Simulation summary

* monoclinic Al4Cu2WNb (C2, No. 5): HSE12s density of states N(E) averaged over approximately E_F ± 0.4 eV 0.437 states/eV per atom
* trigonal V2Mo3HfN6 (P3m1, No. 156): DFT (PBEsol) density of states N(E) averaged over approximately E_F ± 0.4 eV 0.431 states/eV per atom
* monoclinic Rh8W3Mo (Cm, No. 8), Cm configuration: DFT (PBEsol) density of states N(E) averaged over approximately E_F ± 0.4 eV 0.739 states/eV per atom
* Ba3NaTa4Ir4 (I4mm): r2SCAN meta-GGA density of states N(E) averaged over approximately E_F ± 0.4 eV 0.765 states/eV per atom
* trigonal Al3Ga5N7As (P3m1, No. 156): DFT-LDA density of states N(E) averaged over approximately E_F ± 0.4 eV 0.088 states/eV per atom
* tetragonal CdZnCu2Mg4Ba2 (P4mm, No. 99): DFT-LDA (remark: doubtful) density of states N(E) averaged over approximately E_F ± 0.4 eV 0.588 states/eV per atom
* tetragonal Co2WNb2Ti (I4mm, No. 107), +1.5% isotropic strain within the (001) plane: HSE06 hybrid DFT density of states N(E) averaged over approximately E_F ± 0.4 eV 0.710 states/eV per atom, strain energy 9.506 meV/atom, average in-plane stress (σ_xx + σ_yy)/2 (tensile > 0) 6.788 GPa
* tetragonal In8La2SrBa5 (I4/mmm, No. 139), +2% isotropic strain within the (100) plane: r2SCAN meta-GGA density of states N(E) averaged over approximately E_F ± 0.4 eV 0.646 states/eV per atom, strain energy 6.211 meV/atom, average in-plane stress (σ_xx + σ_yy)/2 (tensile > 0) 1.331 GPa
* monoclinic Ag5Te2Se (C2/c, No. 15), +1.2% isotropic strain within the (001) plane: DFT-LDA (remark: doubtful: the average over energy may be far from the value at the Fermi level itself, and can even change the other way) density of states N(E) averaged over approximately E_F ± 0.4 eV 0.386 states/eV per atom
* trigonal Y3As2Bi (P-3m1, No. 164), P-3m1 atomic arrangement with 17% mixed pairs: MS-PBEl density of states N(E) averaged over approximately E_F ± 0.4 eV 0.157 states/eV per atom
* monoclinic NbZrSe3Te (Pm, No. 6), +3% isotropic strain within the (001) plane: optB88-vdW density of states N(E) averaged over approximately E_F ± 0.4 eV 0.598 states/eV per atom
* monoclinic Au3CoCa2 (C2/m, No. 12): HISS density of states N(E) averaged over approximately E_F ± 0.4 eV 0.361 states/eV per atom, maximum local spin moment 2.020 μB
* monoclinic InLa2Te (P2/m, No. 10): DFT (PBEsol) density of states N(E) averaged over approximately E_F ± 0.4 eV 0.748 states/eV per atom, energy relative to the ordered R-3m structure -6.278 meV/atom
* Li2RuO3 (C2/m): r2SCAN meta-GGA density of states N(E) averaged over approximately E_F ± 0.4 eV 0.418 states/eV per atom
* rhombohedral CuAg3Br8 (R-3m, No. 166), at p = 2 GPa: AM05 density of states N(E) averaged over approximately E_F ± 0.4 eV 0.867 states/eV per atom
* monoclinic Ir7CoRu4 (C2, No. 5): r²SCAN+rVV10+SOC density of states N(E) averaged over approximately E_F ± 0.4 eV 0.946 states/eV per atom
* trigonal Al3SbAs2 (P-3m1, No. 164), P3m1 atomic arrangement with 17% mixed pairs: TM density of states N(E) averaged over approximately E_F ± 0.4 eV 0.311 states/eV per atom, energy relative to the P-3m1 ordering with 33% unlike pairs 8.248 meV/atom
* TaW3Te8 (P-6m2): r2SCAN meta-GGA (remark: doubtful) density of states N(E) averaged over approximately E_F ± 0.4 eV 0.246 states/eV per atom
* trigonal AlCoSrO6 (P-31c, No. 163), using the SrCoGaO6 cell parameters: DFT (PBEsol) (remark: doubtful: two programs disagree under PBEsol) density of states N(E) averaged over approximately E_F ± 0.4 eV 1.146 states/eV per atom, spin polarization near E_F -2.46 %, maximum local spin moment 0.239 μB
* trigonal Sn3Cu3Pd4Ni2 (P3m1, No. 156), using the Ni2Ag4Cu3Sn3 cell parameters: r2SCAN meta-GGA density of states N(E) averaged over approximately E_F ± 0.4 eV 0.531 states/eV per atom
* TaVIr10 (Imm2), +2.4% biaxial strain in the (001) plane: DFT (PBEsol) density of states N(E) averaged over approximately E_F ± 0.4 eV 0.909 states/eV per atom, strain energy 32.16 meV/atom, average in-plane stress (σ_xx + σ_yy)/2 (tensile > 0) 14.49 GPa
* tetragonal Y6CdMgSi4 (P4/mmm, No. 123), using the MgCdY6Al4 cell parameters: DFT-LDA density of states N(E) averaged over approximately E_F ± 0.4 eV 0.876 states/eV per atom
* W5SiN6 (P3m1): rev-vdW-DF2 density of states N(E) averaged over approximately E_F ± 0.4 eV 0.501 states/eV per atom
* trigonal Co7Cu5 (P3m1, No. 156): r2SCAN meta-GGA density of states N(E) averaged over approximately E_F ± 0.4 eV 0.656 states/eV per atom, spin polarization near E_F -57.98 %, maximum local spin moment 1.915 μB
* hexagonal Hg2Eu (P6/mmm, No. 191): r2SCAN meta-GGA density of states N(E) averaged over approximately E_F ± 0.4 eV 1.848 states/eV per atom, spin polarization near E_F 72.04 %, maximum local spin moment 6.527 μB
* rhombohedral Sn3Co8Ti4Si (R-3m, No. 166), using the Mn4Co8Sn3Si cell parameters: r2SCAN meta-GGA density of states N(E) averaged over approximately E_F ± 0.4 eV 0.220 states/eV per atom, maximum local spin moment 1.177 μB
* In5Ga3As8 (C2/m): BEEF-vdW (remark: doubtful) density of states N(E) averaged over approximately E_F ± 0.4 eV 0.501 states/eV per atom
* RbCoGaF6 (P-31m): WC density of states N(E) averaged over approximately E_F ± 0.4 eV 0.471 states/eV per atom, spin polarization near E_F -89.41 %, maximum local spin moment 2.770 μB
* trigonal In3AsSb2 (P-3m1, No. 164), P-3m1 atomic arrangement with 33% mixed pairs: DFT-LDA density of states N(E) averaged over approximately E_F ± 0.4 eV 0.553 states/eV per atom
* trigonal W3NbS7Se (P3m1, No. 156), at p = 4 GPa: r²SCAN+rVV10 density of states N(E) averaged over approximately E_F ± 0.4 eV 0.201 states/eV per atom
* ZrPdSn (Pnma): r2SCAN meta-GGA (remark: doubtful: it relaxed to a cell whose proportions differ from the given one's by over 8%) density of states N(E) averaged over approximately E_F ± 0.4 eV 0.372 states/eV per atom
* V2Pt2S6TeSe (P1), spins ferromagnetic: HSE06+D3(BJ) density of states N(E) averaged over approximately E_F ± 0.4 eV 0.102 states/eV per atom, spin polarization near E_F 26.40 %, maximum local spin moment 1.164 μB